DFT results

crystal, symmetry, system, functional, remark, result
antipolar Pbca-Hf₀.₅Zr₀.₅O₂ with 12.5% of the host cations replaced by yttrium and 3.12% of the oxygen sites left vacant to compensate, -, "in-plane lattice fixed to the polar phase's (111) plane at -2% biaxial strain, most stable orientation of this phase, one Hf₁₄Zr₁₄Y₄O₆₂ special quasirandom structure", r2SCAN+rVV10, not checked against measurements, theoretical band gap (counting any defect levels) 4.35 eV
nickel monoaluminide, Pm3̄m, "random distribution of V on the Al sublattice, defect site fraction 11.8/100 overall, 24% on Al sites, spin-polarized with FM initial guess", PBEsol, -, N(EF) 0.66 states/(eV atom)
divanadium nitride, P3̄1m, Irᵢ defect, PBEsol on r2SCAN geometries, not checked against measurements, E_sol(Ir) vs. bulk Ir 4.78 eV
Ge(110) surface with each topmost Ge atom bonded to one H atom, -, "etch step (*Ge)(*GeH)2GeH + HCl(g) → (*GeH)2GeHCl + *GeH (HCl breaking the Ge-Ge back bond), computational cell spanning 1.36 nm² in the surface plane", transition-state theory on HSE06-D3(BJ)//r2SCAN+rVV10 with a ωB97M-V cluster correction, r2SCAN+rVV10 missed its lab check on barriers, log10 of the reaction rate per free site in s⁻¹ from the gas phase at 1 Torr and 25 °C -32.5; log10 of the reaction rate per free site in s⁻¹ from the gas phase at 1 Torr and 250 °C -17.1; log10 of the reaction rate per free site in s⁻¹ from the gas phase at 1 Torr and 600 °C -8.7; common logarithm of the rate coefficient in s⁻¹ for crossing the barrier from the adsorbed state at 25 °C -25.6
TS for gas-phase activation of H₂O by RhCl₃ via oxidative addition to form RhH(OH)Cl₃, -, S = 1 pathway, ωB97X-D3(BJ), -, imaginary frequency ν‡ (absolute value) 957 cm⁻¹; Hirshfeld charge of the first reactant fragment -0.01 e; net spin population on the first reactant fragment 1.71
the reactant complex of the gas-phase protolysis WBr5 + (CH3)2NNH2 → W(CH3N(CH3)NH)Br4 + HBr, -, doublet, PBE0-D3(BJ)//ωB97X-D3(BJ), not checked against measurements; strong spin-orbit coupling is left out, ΔH_298 with respect to the isolated reactants -110.1 kJ/mol
Ni substituting for Al at the coincidence interface of Al3Sc(111) with O-terminated α-quartz SiO2(0001), -, "substituting on the most open Al site, one solute atom per 0.87 nm², matched at 3:4 surface cells, rotated by 30°, SiO2 strained by 1.7% and 1.7%", r2SCAN, "not checked against measurements; an idealized interface, with no sites tried inside the SiO2; the partner has distorted; a lower structure may exist", segregation energy relative to a substitutional site in bulk Al₃Sc (negative = favorable segregation) 0.54 eV
"TiI₄/C54-TiSi₂(111) (Si termination, I precoverage 5.9 nm⁻²)", -, 1.36 nm² of surface per periodic cell, rev-vdW-DF2, this method missed its lab check on clean surfaces; the layer has a lower arrangement that the search missed, E_ads (negative if bound) -0.62 eV
Ir(acac)(CO)2 adsorbed on Ir(100), -, acac: acetylacetonate, detailed balance with unit sticking on optB88-vdW//rev-vdW-DF2, the same calculation in rev-vdW-DF2 missed its lab check on binding energies, log10 of the desorption rate constant in s⁻¹ at 200 °C -16.8; log10 of the desorption rate constant in s⁻¹ at 300 °C -10.5; log10 of the desorption rate constant in s⁻¹ at 400 °C -6.2
GaAlSb2, P-4m2, "Nb on Ga's site, an ordered alloy", r2SCAN+rVV10, -, niobium Bader net charge at a total defect charge of +1 1.07 e; niobium Bader net charge at a total defect charge of 0 0.98 e
CuCl(110), -, "ligand transfer Cl* + Hdmae → dmae* + HCl (dmae = 2-dimethylaminoethoxide), which hands dmae to a top Cu atom (originally bonded to 3 Cl), 1.60 nm² cell", RPBE//r2SCAN+rVV10, "r2SCAN+rVV10 missed its lab check on barriers; a bond has opened before the start, over an unknown barrier; a lower path may exist; other bonds change too; the saddle may be that of another motion; the whole slab distorted, so it may not be the real surface", Ea from the adsorbed state 1.83 eV
YF3(010), -, "reaction YBr3* → Y vacancy + YBr3(g) at a top Y atom (originally bonded to 8 F), 1.66 nm² cell", rev-vdW-DF2//r2SCAN+rVV10, not checked against measurements, desorption energy (E_des) of the etch product 5.34 eV